DFT results

MnNbRhSe$_4$ (Cm, no. 8) by hybrid DFT (HSE06) -> computed E$_{gap}$ 0.00 eV
ScHf$_2$Zn (I4/mmm, no. 139) by DFT (r2SCAN) -> average Bader volume per Sc atom 12.1 Å^3, average Bader volume per Hf atom 23.7 Å^3, average Bader volume per Zn atom 22.2 Å^3
MnAuSe$_4$ (P2/m, no. 10) by DFT (r2SCAN) -> saturation magnetization 0.33 T, spin polarisation at the Fermi level 93 %
Na2Cd(PO4)F (Pnma) by DFT (r2SCAN) -> dE_g/dP 45.9 meV/GPa, computed ∂E$_g$/∂(ln V) -3.42 eV, computed logarithmic volume derivative of the minimum direct bandgap -4.71 eV, bulk modulus (K) 74.5 GPa
UIn3I2Br6 (C2/m) by r2SCAN+U -> average electron effective mass 0.59 m₀
InSnSe (I4/mmm, no. 139) by r2SCAN+rVV10 -> worst-axis ρ$_{0λ}$ 32.3 ×10⁻¹⁶ Ω m²
thallium fluoroberyllate (Pnma, no. 62) by DFT (r2SCAN) -> compression modulus 33 GPa
Ca2GaSi3 (Fmmm) by DFT (r2SCAN) -> L* value 60, CIELAB a* (+ red, − green) 21, CIELAB b* (+ yellow, − blue) -10, chroma C* 23
LaMnGe3 (Cmmm) by DFT (r2SCAN) -> La-5d N(E$_F$) per eV per La atom 0.49, La-4f N(E$_F$) per eV per La atom 0.11, Mn-3d N(E$_F$) per eV per Mn atom 0.58, Ge-4s N(E$_F$) per eV per Ge atom 0.045, Ge-4p N(E$_F$) per eV per Ge atom 0.20
Sc$_2$AgZn$_3$ (Fmmm, no. 69) by DFT (r2SCAN) -> compression modulus 87 GPa
FePd$_2$ (P-3m1, no. 164) by DFT (r2SCAN) -> small-sphere absorption in water over the 400–700 nm range 14 μm²/μm³, small-sphere absorption in water over the 700–1350 nm range 4.7 μm²/μm³
NaC$_3$H$_2$O$_3$N$_3$·H$_2$O (P-1, no. 2) by r2SCAN+rVV10 -> shear modulus μ 13.4 GPa, Young modulus 35.1 GPa, transverse contraction ratio 0.31, density ρ 1.98 g/cm^3, bulk modulus (K) 23.1 GPa, Ranganathan–Ostoja-Starzewski anisotropy index 6.2
Ba$_2$OsOF$_6$ (Cc, no. 9) by hybrid DFT (HSE06) -> maximum absolute local magnetic moment on Os (atomic-sphere integration) 0.70 μ_B
C$_{11}$H$_{18}$O$_3$S$_2$ (C2, no. 5) by r2SCAN+rVV10 -> ΔE(VB1–VB2) 0.01 eV
SnVI$_4$ (C2/m, no. 12) by r2SCAN+U+rVV10 -> average spin moment m$_s$ per V site including the moments it induces 3 μ_B
Rh2AuZn3 (Cmmm) by DFT (r2SCAN) -> plasma frequency 4.67 eV, root mean square (RMS) electron velocity on the Fermi surface 8.37 ×10⁵ m/s, ρ$_0$ × λ 20.0 ×10⁻¹⁶ Ω m², minimum plasma frequency 4.33 eV, maximum plasma frequency 5.04 eV, ρ × λ (best axis) 17.1 ×10⁻¹⁶ Ω m²